When one H2O molecule in SiO2 glass (at rest in the lowest-energy site of one cell, centered 2.69 Å from the nearest atom of the pristine glass, shortest contact H–O 2.06 Å) is calculated with r²SCAN+rVV10 (remark: a learned potential made the glass), the Bader charge of the molecule is -0.01 e, the longest bond length in the molecule is 0.968 Å, the largest displacement of an atom of the glass is 0.17 Å and the strain energy of the glass is 0.05 eV. We ran transition-state theory on ωB97M-V//r²SCAN+rVV10 with a CCSD(T) cluster correction on the reaction N-H* + SiH2Cl2 → N-SiH2Cl* + HCl (first ligand exchange) on beta-Si3N4 (0001) surface, 6.0 NH2/nm² + 6.0 NH/nm² (lateral cell area of 1.50 nm²) (remark: r2SCAN+rVV10 missed its lab check on barriers; the products lie above the transition state; the saddle may be that of another motion) and found that its log10 of the rate of crossing the barrier in s⁻¹ (from the gas at 1 Torr, per free site, 100 °C) is 1.0, its log10 of the rate of crossing the barrier in s⁻¹ (from the gas at 1 Torr, per free site, 200 °C) is 0.7, its log10 of the rate of crossing the barrier in s⁻¹ (from the gas at 1 Torr, per free site, 300 °C) is 0.6, its log10 of the rate of crossing the barrier in s⁻¹ (from the gas at 1 Torr, per free site, 400 °C) is 0.5, its log10 of the rate constant of crossing the barrier in s⁻¹ (from the adsorbed state, 100 °C) is 8.1 and its log10 of the rate constant of crossing the barrier in s⁻¹ (from the adsorbed state, 200 °C) is 9.0. When HCOO* dissociation to CO2* + H* at the (111) surface of iridium is calculated with optB88-vdW//rev-vdW-DF2 (remark: the same calculation in rev-vdW-DF2 missed its lab check), the activation barrier from the adsorbed reactant is 1.25 eV. We ran transition-state theory on r²SCAN+rVV10 on (benzene)(1,3-cyclohexadiene)ruthenium adsorbed on a full inhibitor layer of bis(dimethylamino)dimethylsilane (bound by SiMe2(NMe2)2 → SiC4H12N* + C2H6N*; 1.1 per nm²) on bare TiN(100) (1.78 nm² cell, gas at 10 Pa) (remark: not checked against measurements; its electronic state is in doubt; with estimated vibrations) and found that its log10 of the equilibrium fractional coverage by the intact molecule, ignoring reactions (250 °C) is -7.6. When Pd on Hf's site in monoclinic HfO2 (P21/c) (net spin 1 μB at charge -3 and 0 μB at charge -4) is calculated with DD-r²SCAN (remark: it has rearranged away from the named sites; a lower electronic state was found; such values missed their lab check), the relaxation energy (charge -3, from the geometry of charge -4) is 2.05 eV and the relaxation energy (charge -4, from the geometry of charge -3) is 1.98 eV. We ran harmonic transition-state theory on RPBE//rev-vdW-DF2 on *SiI3CH3 → *SiI2CH3 + *I on NbSi2(10-12) (Si-terminated) and found that its log10 of the backward rate constant in s⁻¹ (300 °C, per site at unit coverages) is -0.4 and its log10 of the reaction probability per collision from the gas (300 °C) is -11.2. We ran PBEsol on HSE06 geometries on the N_{i} defect in corundum (aluminum oxide) (charge +1, spin 1, about C1 symmetry, nucleus: O with 4 Al at 1.85 to 2.00 Å, 2.34 Å from the atom with the most spin) (remark: a lower, rearranged state exists; the ground state is unsure) and found that its isotropic ¹⁷O hyperfine coupling a is -7.07 MHz, its axial ¹⁷O hyperfine coupling b (A∥ = a + 2b) is -4.69 MHz, its quadrupole coupling eQVzz/h of ¹⁷O is 1.83 MHz and its net spin on the atom (in its Voronoi cell) is 0.054 electrons. When Gd-doped polar orthorhombic HfO2 (Pca2₁) with Gd on 6.25% of cation sites and charge-compensating vacancies on 1.56% of O sites (0 GPa, one Hf30Gd2O63 quasirandom supercell, spatially uniform +P to −P switching, tetragonal pathway) is calculated with r²SCAN+rVV10 (remark: this method missed its lab check; the tetragonal structure is distorted; real films switch at far lower fields), the intrinsic coercive field from the path's steepest slope (forward) is 16.2 MV/cm and the intrinsic coercive field from the path's steepest slope (backward) is 12.0 MV/cm. When the aqueous equilibrium [Ti(C6H5O7)(OH)(H2O)2] ⇌ [Ti(C6H5O7)(OH)2(H2O)]⁻ + H⁺ (ligand, in any protonation state: citrate) is calculated with r²SCAN-D4/SMD//B3LYP-D4 with 12 explicit outer waters (remark: the same calculation in ωB97M-V/SMD missed its lab check; the method's mean absolute error on like measurements is 2.6 log units), the pKa at 25 °C is 3.3. When the second transition state in the aqueous cleavage of the Si-H bond of Si(OH)3-H by HF2⁻ (3 further explicit waters, etchant at 1 mol/L, associative path; at this point: Si-H breaks and H transfer) is calculated with ωB97M-V/SMD//B3LYP-D4, the Si-H Wiberg bond order (bond to the leaving group) is 0.35, the intrinsic atomic orbital charge on the central Si is 1.83 e and the intrinsic atomic orbital charge on the leaving H is -0.30 e. When the splitting of surface-bound SiBr2N(CH3)2 into surface-bound N(CH3)2 and SiBr2 on the Si-terminated (210) face of TiSi (b shortest, a longest) is calculated with harmonic transition-state theory on RPBE//rev-vdW-DF2, the log10 of the forward rate constant in s⁻¹ (200 °C) is 4.0, the log10 of the forward rate constant in s⁻¹ (300 °C) is 5.4, the log10 of the forward rate constant in s⁻¹ (400 °C) is 6.4 and the log10 of the backward rate constant in s⁻¹ (300 °C, per site at unit coverages) is 9.8. We ran DD-PBE0 on interstitial H in non-crystalline In-Zn oxide of metal ratio In:Zn = 5:1 (realization no. 7 of the 174-atom cell, electron chemical potential at the CBM, atomic reference ½H2) (remark: a learned potential made the glass; the activation energy is too high, to judge by measurements) and found that its lowest formation energy plus long-range migration barrier (charge +1) is 0.02 eV.